- cubic ordered AlSb0.75As0.25 (P-43m, No. 215), Y-on-Al substitution (Y(Al)), ordered alloy: HSE r_min(Y–As), charge state q = 0 2.76 Å, magnitude of the Y displacement from its lattice site for defect charge 0 0.23 Å